DFT results

We ran LDA on In$_{4}$AlGa$_{7}$P$_{6}$As$_{6}$ in P1, no. 1 (remark: doubtful: the gap is so narrow that the bands may be inverted) and found that its electron effective mass is 0.05 m_e.
When a Cd$_{2}$Hg$_{3}$Te$_{5}$(100) slab in Imm2, no. 44 (9.2 Å film) is calculated with HSE06, the surface formation energy is 0.2 J m⁻².
When a two-dimensional structure of TaMoSe$_{4}$ in Cm, no. 8 (1 layer) is calculated with rev-vdW-DF2, the electron affinity χ is 5.2 eV.
When the (010) surface of LiMgInO3 in Imm2 (6.4 Å film) is calculated with PBEsol, the surface formation energy is 0.9 J m⁻².
We ran r²SCAN on a Sc$_{6}$NiGa$_{5}$(010) slab in Cmmm, no. 65 (20.8 Å film) (remark: doubtful: the result may have an error that comes from the set-up or the analysis) and found that its work function φ is 3.9 eV.
When a neutral K vacancy (site 1 of 2) in K$_{2}$TiWN$_{4}$ in I$\bar{4}$, no. 82 (40-atom cell, from the pure elements) is calculated with r2SCAN+D3(BJ)-ATM, the E$_{form}$ is 3.3 eV.
When IrGeP in Pmn2$_{1}$, no. 31 is calculated with PBEsol, the min. optical phonon freq. at Γ (imag. as negative) is 111.8 1/cm.
We ran r²SCAN on Mg$_{4}$Co$_{3}$IrSn$_{4}$ in I$\bar{4}$2m, no. 121 (remark: doubtful: the cell isn't fully relaxed) and found that its ΔE$_{f}$ is -0.1 eV atom⁻¹.